First-principles data

Q: What does HSE06 on r²SCAN+rVV10 geometries give for polar orthorhombic (Pca21) HfO2 with Y on 6.25% of the cation sites and compensating vacancies on 1.56% of the O sites ((001) film at +3% biaxial strain, one quasi-random Hf30Y2O63 cell) (remark: not checked against measurements)?
A: The calculated band gap (counting any defect levels) is 5.0 eV.

Task: estimate the r2SCAN result for the nitrogen–vacancy complex (N_O–V_O) in beta-Ga2O3 (space group C2/m) (in its lowest form at each charge) (remark: not checked against measurements).
Answer: relaxation volume (charge +2, Fermi level at the valence band top) 6.3 Å³ and relaxation volume (charge +2, Fermi level at the conduction band bottom) 20.7 Å³

Task: estimate the r2SCAN result for Co_i at the 30° Shockley partial in Si (space group Fd-3m) (Burgers vector 1/6⟨112⟩, line along ⟨110⟩, glide plane (111), core structure: glide set, with its core atoms paired along the line, one defect per 15.4 Å of line) (remark: not checked against measurements).
Answer: transition level above the bulk valence band (0/-1, at the core) 0.53 eV and transition level above the bulk valence band (+1/0, in the bulk) 0.55 eV

Task: estimate the a mean-field microkinetic model on r²SCAN+rVV10//rev-vdW-DF2 (worse than guessing on published processes) result for thermal atomic layer deposition of Mo on Mo(321) from MoO2I2 and H2, with MoO2I2 dosed first (doses: 10 Pa for 2 s then 100 Pa for 10 s, with 5 s purges) (remark: this model missed its lab check; every site acts as a step edge in the model; saturation is unsure, as dense layers rebuild the surface; no growth of Mo, with solid MoO2 favoured; that may be false, as this functional puts deposition too far uphill; the precursor alone deposits more if its residues can form a compound).
Answer: net Mo growth per cycle (300 °C) 0.00 atoms/nm²

Task: estimate the ωB97M(2)//PBE0-D3(BJ) result for the gas-phase reaction Zn(C2H5)Br → ZnHBr + C2H4 (remark: the same calculation in ωB97M-V missed its lab check on main-group barriers).
Answer: activation enthalpy at 298 K (one step) 215.7 kJ/mol

Q: What does r²SCAN+rVV10 give for the 180° domain wall on (31-40) in wurtzite MgTe (an IDB* with a kink every 3½ cells, whose step moves those kinks) (remark: not checked against measurements)?
A: The wall energy is 81.8 mJ/m², the barrier for the whole wall to move one step is 41.0 mJ/m², the field that removes the barrier for the whole wall to move at 0 K is 16 MV/cm and the change in polarization across the wall is 87.7 μC/cm².

Task: estimate the RPBE on rescaled r²SCAN geometries result for an additional C atom in a-TaN (in one cell, at the most stable site, with nearby atoms Ta 2.15, Ta 2.17, Ta 2.18, Ta 2.20, Ta 2.22, Ta 2.35 Å away, without zero-point energy) (remark: not checked against measurements; a learned potential made the glass).
Answer: solution energy at the most stable site (per atom, from diamond) -0.67 eV

Q: What does HSE06 on r²SCAN geometries give for an O atom (bonded to 5 In at 2.10 to 2.64 Å) in a-In2O3 (defect-free, quenched sample 2) (remark: such values missed their lab check; a learned potential made the glass)?
A: The quadrupole coupling C_Q of ¹⁷O is 1.85 MHz.

Task: estimate the LDA on r²SCAN+rVV10 geometries result for a free-standing (101) slab of polar orthorhombic (Pca21) ZrO2 with 8 cation layers (polar axis c, with 1 × (O replaced by NH) on each face per 37 Å² cell) (remark: not checked against measurements).
Answer: energy of the crystal that it was cut from relative to the bulk monoclinic (P21/c) phase 40.1 meV per cation

Q: What does r²SCAN+rVV10 give for a free-standing (011) slab of polar orthorhombic (Pca21) HfO2 with 8 cation layers (polar axis c, with 2 H2O taken up on each face per 37 Å² cell) (remark: not checked against measurements)?
A: The spacing between cation layers 1 and 2 (counted from the polarization's positive face) is 1.498 Å, the spacing between cation layers 2 and 3 (counted from the polarization's positive face) is 1.939 Å, the spacing between cation layers 3 and 4 (counted from the polarization's positive face) is 1.742 Å, the spacing between cation layers 4 and 5 (counted from the polarization's positive face) is 1.839 Å, the spacing between cation layers 5 and 6 (counted from the polarization's positive face) is 1.726 Å and the spacing between cation layers 6 and 7 (counted from the polarization's positive face) is 1.868 Å.

Task: estimate the binary-encounter-Bethe (BEB) theory on Hartree-Fock orbitals with an ωB97M-V threshold result for gaseous SiCl3(SH) (name: trichloro(sulfanyl)silane) (remark: not checked against measurements).
Answer: peak total electron-impact ionization cross section 14.9 Å² and electron energy at the peak of the ionization cross section 70 eV

Q: What does rev-vdW-DF2 on r²SCAN+rVV10 geometries give for the reaction Si-O + HCl → Si-Cl + H-O of one molecule with one Si-O bond in porous OSG low-k dielectric (SiCOH) with Si:CH3 = 3:2 (represented by Si27C18O45H54) (at one 1.62 Å bond picked as typical, with the attacked Si bonded to 3 O and 1 C, and the leaving O to 2 Si at an angle of 150° to the bond) (remark: barely checked against measurements; the glass is a bond-switching model; probably about 0.2 eV too low, to judge by coupled cluster on molecules)?
A: The transition-state energy (relative to the free gas and the empty glass) is 1.08 eV and the activation barrier (from the molecule's lowest state beside the bond) is 1.49 eV.

Task: estimate the r2SCAN result for Se at the fcc Cu Σ5 (310)[001] symmetric tilt GB (substituting for Cu 1.1 Å from the boundary plane, one solute atom per 0.81 nm²) (remark: this method missed its lab check).
Answer: segregation energy from a substitutional site in bulk Cu (negative if bound) -0.92 eV

Task: estimate the harmonic transition-state theory on r²SCAN+rVV10//rev-vdW-DF2 result for the reaction CCHCHCHC* → CCHCHCC* + H* on Al/Ni-terminated NiAl(110) precovered with 8.5 O per nm² (0.94 nm² cell) (remark: the same calculation in rev-vdW-DF2 missed its lab check on clean surfaces' barriers; the layer rearranges into a higher form than its reference, and a lower one may exist; the surface itself rearranges).
Answer: log10 of the forward rate constant in s⁻¹ (200 °C) -13.0, log10 of the forward rate constant in s⁻¹ (300 °C) -8.3, log10 of the forward rate constant in s⁻¹ (400 °C) -5.1 and log10 of the backward rate constant in s⁻¹ (300 °C, per site at unit coverages) 1.0

Q: What does ωB97M-V//PBE0-D3(BJ) give for the gas-phase reaction Mg(guan)2 → Mg(guan) + guan (guan: N,N'-diisopropyl-2-dimethylamidoguanidinato) (remark: not checked against measurements)?
A: The bond dissociation enthalpy at 298 K is 451.0 kJ/mol, the Gibbs energy of reaction at 298 K and 1 bar is 385 kJ/mol, the Gibbs energy of reaction at 500 K and 1 bar is 338 kJ/mol and the Gibbs energy of reaction at 700 K and 1 bar is 290 kJ/mol.

Task: estimate the r2SCAN result for an ordered alloy with Sc on 1 of 6 Ga sites in GaN (space group P63mc) (wurtzite structure, neutral Ga5ScN6 cell of symmetry P31m, in tension along [0001], other stresses relaxed).
Answer: true tensile stress (at 1% tensile strain) 2.71 GPa, true tensile stress (at 2.5% tensile strain) 6.79 GPa, true tensile stress (at 5% tensile strain) 13.5 GPa, true tensile stress (at 7.5% tensile strain) 19.9 GPa, true tensile stress (at 10% tensile strain) 25.4 GPa and true tensile stress (at 12.5% tensile strain) 29.0 GPa